Computed values

Ti–Hf–Mg–O glass (18.9 at.% Ti, 9.6 at.% Hf, 7.1 at.% Mg and 64.3 at.% O) / r2SCAN (remark: a learned potential made the glass) / static dielectric constant 21.311
amorphous Al57Sr43 oxide / r2SCAN (remark: a learned potential made the glass) / static dielectric constant 9.820
In–Sn–Zn–Si–O glass (25.6 at.% In, 5.9 at.% Sn, 5.5 at.% Zn, 2.4 at.% Si and 60.6 at.% O) / r2SCAN (remark: a learned potential made the glass) / static dielectric constant 14.843
amorphous Al82Hf18 oxide / r2SCAN (remark: a learned potential made the glass) / static dielectric constant 10.359
Si–Mg–O–N glass (31.3 at.% Si, 9.4 at.% Mg, 33.8 at.% O and 25.5 at.% N) / r2SCAN (remark: a learned potential made the glass) / static dielectric constant 7.648
Ti–Al–Nb–O glass (16.2 at.% Ti, 9.8 at.% Al, 7.7 at.% Nb and 66.3 at.% O) / r2SCAN (remark: a learned potential made the glass) / static dielectric constant 20.113
Hf–Ta–O glass (26.9 at.% Hf, 5.5 at.% Ta and 67.6 at.% O) / r2SCAN (remark: a learned potential made the glass) / static dielectric constant 18.392
Al–Hf–Y–Ti–O glass (16.3 at.% Al, 9.3 at.% Hf, 6.3 at.% Y, 5.2 at.% Ti and 62.9 at.% O) / r2SCAN (remark: a learned potential made the glass) / static dielectric constant 14.736
Zn–In–O glass (24.2 at.% Zn, 20.6 at.% In and 55.2 at.% O) / r2SCAN (remark: a learned potential made the glass) / static dielectric constant 14.064
Si–Ge–O glass (24 at.% Si, 9.3 at.% Ge and 66.7 at.% O) / r2SCAN (remark: a learned potential made the glass) / static dielectric constant 4.376
Si–Ca–O–N glass (26.5 at.% Si, 15.5 at.% Ca, 37.1 at.% O and 20.9 at.% N) / r2SCAN (remark: a learned potential made the glass) / static dielectric constant 8.861
Si–Al–O–N glass (33.4 at.% Si, 8.9 at.% Al, 12.7 at.% O and 45 at.% N) / r2SCAN (remark: a learned potential made the glass) / static dielectric constant 7.917
La–Hf–Ti–O glass (24.7 at.% La, 8.2 at.% Hf, 4.5 at.% Ti and 62.5 at.% O) / r2SCAN (remark: a learned potential made the glass) / static dielectric constant 24.827
SiSe glass (atomic ratio Si:Se = 9:91) / r2SCAN (remark: a learned potential made the glass) / static dielectric constant 8.138
Si–B–O–N glass (24.7 at.% Si, 12.2 at.% B, 54.3 at.% O and 8.8 at.% N) / r2SCAN (remark: a learned potential made the glass) / static dielectric constant 4.184
In–Zn–W–O glass (26.4 at.% In, 12.8 at.% Zn, 2.1 at.% W and 58.7 at.% O) / r2SCAN (remark: a learned potential made the glass) / static dielectric constant 15.772
Si–Sr–Al–O–N glass (29.5 at.% Si, 11.7 at.% Sr, 2.2 at.% Al, 22.1 at.% O and 34.6 at.% N) / r2SCAN (remark: a learned potential made the glass) / static dielectric constant 10.038
amorphous Si32Te68 / r2SCAN (remark: a learned potential made the glass) / static dielectric constant 10.871
SbSe glass (atomic ratio Sb:Se = 6:94) / r2SCAN (remark: a learned potential made the glass) / static dielectric constant 11.151
GeTeSe glass (atomic ratio Ge:Te:Se = 16:9:75) / r2SCAN (remark: a learned potential made the glass) / static dielectric constant 10.735
Si–Ge–O glass (29 at.% Si, 4.3 at.% Ge and 66.7 at.% O) / r2SCAN (remark: a learned potential made the glass) / static dielectric constant 4.115
Sn–W–Zn–O glass (24.3 at.% Sn, 4.7 at.% W, 4.3 at.% Zn and 66.8 at.% O) / r2SCAN (remark: a learned potential made the glass) / static dielectric constant 13.460
B–Al–Ge–P–O glass (23.2 at.% B, 10.4 at.% Al, 3.1 at.% Ge, 1.9 at.% P and 61.4 at.% O) / r2SCAN (remark: a learned potential made the glass) / static dielectric constant 4.767
Sn–Ga–Si–O glass (15.4 at.% Sn, 10.2 at.% Ga, 9.5 at.% Si and 65 at.% O) / r2SCAN (remark: a learned potential made the glass) / static dielectric constant 10.341
Si–B–O–N glass (34.3 at.% Si, 3.4 at.% B, 39.9 at.% O and 22.4 at.% N) / r2SCAN (remark: a learned potential made the glass) / static dielectric constant 4.936
Ta–Lu–O glass (26.5 at.% Ta, 2.9 at.% Lu and 70.6 at.% O) / r2SCAN (remark: a learned potential made the glass) / static dielectric constant 19.998
amorphous In48Sn20W20Zn12 oxide / r2SCAN (remark: a learned potential made the glass) / static dielectric constant 15.713
Hf–Si–O glass (19.7 at.% Hf, 13.7 at.% Si and 66.7 at.% O) / r2SCAN (remark: a learned potential made the glass) / static dielectric constant 11.457
amorphous Ta70Hf22Nb8 oxide / r2SCAN (remark: a learned potential made the glass) / static dielectric constant 18.307
Si–Al–O–N glass (26.1 at.% Si, 13.5 at.% Al, 36.2 at.% O and 24.2 at.% N) / r2SCAN (remark: a learned potential made the glass) / static dielectric constant 7.163
SiN₀.₅₆₂ glass (ρ = 2.630 g/cm³) / r2SCAN (remark: a learned potential made the glass) / static dielectric constant 12.631
Zn–Ga–In–O glass (27.8 at.% Zn, 10 at.% Ga, 7.7 at.% In and 54.4 at.% O) / r2SCAN (remark: a learned potential made the glass) / static dielectric constant 12.282